Computed values

At the r²SCAN level, a (110)-oriented surface of Au-In compound AuIn in P4/mmm, no. 123 (thickness t = 10.7 Å) shows a D(E) averaged from about 0.2 eV below to about 0.2 eV above EF of 0.284 states/eV per atom.

According to GGA-PBEsol, a substitutional vanadium impurity at the Ti site (3-fold site) in titanium aluminum carbide 312 in P6_3/mmc, no. 194 (1/24 substitution) has a D(E) averaged from about 0.4 eV below to about 0.4 eV above EF of 0.321 states/eV per atom.

At the AM05 level, a substitutional Sn impurity at the Mo site in WMo2TaN4 (tungsten molybdenum tantalum nitride) in P-6m2, no. 187 (1/8 substitution) (remark: doubtful: it includes the strain energy of another functional's geometry) shows a substitution energy of 3.82 eV.

At the GGA-PBEsol level, the (110) surface of TiCo in Pm-3m (4.2 Å film) (remark: doubtful) shows a D(E) averaged from about 0.2 eV below to about 0.2 eV above EF of 0.899 states/eV per atom.

According to GGA-PBEsol, In2Ga4AsP5 in Cm, no. 8 has a ΔHf of -0.30 eV/atom.

At the PET-MAD-S 1.6 (machine-learned potential) level, WGeSi(010) in Cmcm, no. 63 (thickness t = 4.0 Å) shows a surface energy γ of 1.50 J m⁻².

According to GGA-PBEsol, a substitutional Au impurity at the Hg site in Na-Hg-Sn compound Na2HgSn in F-43m, no. 216 (1/8 substitution) has a D(E) averaged from about 0.4 eV below to about 0.4 eV above EF of 0.167 states/eV per atom.

According to GGA-PBE, LaB4C2 in Amm2, no. 38 has an a-axis length of 3.965 Å, a b of 6.000 Å and a unit cell dimension c of 5.680 Å.

At the rev-vdW-DF2 level, a substitutional Te impurity at the Sb site (4-fold site) in β-diantimony tetroxide in C2/c, no. 15 (1/12 substitution) (remark: doubtful: it includes the strain energy of another functional's geometry) shows a substitution energy of 2.31 eV.

At the DFT-LDA level, ordered KTa0.5Nb0.5O3 in Fm-3m, no. 225 (remark: doubtful: it includes the strain energy of another functional's geometry) shows a ΔH_mix relative to KTaO3 (Pm-3m) and KNbO3 (Pm-3m) of -1.924 meV per atom.

At the PET-OMat-S (machine-learned potential) level, ordered SnS1.5Se0.5 in Pm, no. 6 (remark: doubtful: it includes the strain energy of another functional's geometry) shows a ΔHf of -0.35 eV/atom.

At the PET-OMat-S (machine-learned potential) level, a neutral vacancy on the Ni sublattice in PdNiSi4 (palladium nickel silicide) in R-3m, no. 166 (supercell size: 24 atoms, reference: pure elements) (remark: doubtful: it relaxed to a cell whose proportions differ from the given one's by over 8%) shows a defect formation energy of 1.96 eV.

At the HSE level, a neutral Sb-on-In antisite (site 4 of 4) in In6SbAs4P in Cm, no. 8 (supercell size: 36 atoms) shows a net spin magnetic moment per cell of 0.000 Bohr magnetons and a maximum site-projected spin moment of 0.000 Bohr magnetons.

According to rVV10, a 2D form of aluminum nitride in P-6m2, no. 187 (4 monolayers) (remark: doubtful) has an electron affinity χ of 3.46 eV. As measured, AlN (wurtzite, P63mc) has an electron affinity of 1.9 eV (298 K).

According to GGA-PBE, a (001) film of ScSb (about 12 Å thick, with Lu for the outermost Sc) has a WF of 4.18 eV.

According to GGA-PBEsol, a neutral O vacancy in a sheet of VOCl (24-atom cell) has a WF of 5.22 eV.

According to r²SCAN, ordered Mg0.5Zn0.5O(11-20) in P3m1, no. 156 (thickness t = 9.8 Å) has a valence band maximum below the vacuum level of 5.95 eV.

At the GGA-PBE level, a neutral vacancy on the Sn sublattice (site 1 of 2) in ordered Mg0.5Cd0.5SnO3 in R3, no. 146 (supercell size: 40 atoms) shows a net spin magnetic moment per cell of 4 Bohr magnetons and a maximum site-projected spin moment of 0.494 Bohr magnetons.

According to rVV10, NbSSe in P-6m2, no. 187 (remark: doubtful) has a D(E) averaged from about 0.4 eV below to about 0.4 eV above EF of 0.707 states/eV per atom.

According to GGA-PBEsol, a (001)-oriented surface of MoFe2B4 (molybdenum iron boride) in Immm, no. 71 (thickness t = 6.3 Å) has a magnetic moment of 0.45 Bohr magnetons per atom.

According to PBE+D3(BJ), a sheet of Ga3Se2S in Cm (1 layer) has a valence band maximum below the vacuum level of 5.97 eV.

At the GFN1-xTB (tight binding) level, a substitutional B impurity at the C site (site 4 of 4) in Si3C2 in R3m, no. 160 (B doping level: 25%) shows a D(E) averaged from about 0.4 eV below to about 0.4 eV above EF of 0.175 states/eV per atom.

At the PET-OMat-S (machine-learned potential) level, GaBNP in Pmn21 shows a G_Hill of 117.0 GPa, a Hill Young's modulus EH of 279.0 GPa, a VRH Poisson's ratio of 0.193, an empirically estimated Vickers hardness of 17.66 GPa, an aggregate compressional wave velocity VP of 8.379 km/s and a polycrystalline shear wave velocity of 5.169 km/s.

At the DFT-LDA level, ordered CdS0.5Se0.5(11-20) in P3m1, no. 156 (thickness t = 6.3 Å) shows an electron affinity χ of 4.25 eV.

According to MACE-MPA-0 (machine-learned potential), a neutral vacancy on the Sr sublattice in strontium orthotitanate in Immm, no. 71 (-0.75% biaxial (100) strain, 35-atom supercell, elemental reference states) has a defect formation energy of 7.14 eV.

At the AM05 level, fluorite-type PtSn2(111) in Fm-3m, no. 225 (thickness t = 7.4 Å) shows a D(E) averaged from about 0.2 eV below to about 0.2 eV above EF of 0.508 states/eV per atom.

At the rev-vdW-DF2 level, a substitutional Mo impurity at the Zr site in zirconium pentatelluride in Cmcm, no. 63 (1/6 substitution) shows an a-axis length of 3.952 Å, a b of 14.57 Å, a unit cell dimension c of 13.75 Å, an avg. dopant–NN distance (8 neighbors) of 2.859 Å and a change in average atomic volume of -1.325 %.

According to rVV10, PbSnSSe(11-20) in R3m, no. 160 (thickness t = 12.6 Å) (remark: doubtful: it includes the strain energy of another functional's geometry) has a surface energy γ of 0.44 J m⁻².

According to GGA-PBEsol, fluorite-type platinum dialuminide(111) in Fm-3m, no. 225 (thickness t = 13.6 Å) (remark: doubtful) has a D(E) averaged from about 0.2 eV below to about 0.2 eV above EF of 0.444 states/eV per atom.

According to DFT-LDA, bismuth oxyselenide(101) in I4/mmm, no. 139 (thickness t = 7.4 Å) has a valence band maximum below the vacuum level of 4.88 eV. Experiment gives Bi2O2Se (I4/mmm) an ionisation energy of 5.1 eV (n-type, valence band level).

According to r²SCAN, the (11-20) surface of SnHfGe2 in R3m (8.7 Å film) (remark: doubtful: the cells may differ in a second way, such as a distortion that only some of them made, so their differences needn't come from the stated change) has a WF of 4.69 eV.

According to GGA-PBEsol, Ba2SnPbO6 (barium tin lead oxide) in P4/mmm, no. 123 has an a-axis length of 4.204 Å, a unit cell dimension c of 8.422 Å, a density ρ of 7.771 g/cm³, an average distance from each atom to its closest neighbor of 2.250 Å and a mean nearest-neighbour (NN) distance of tin for a coordination number of 6 of 2.080 Å.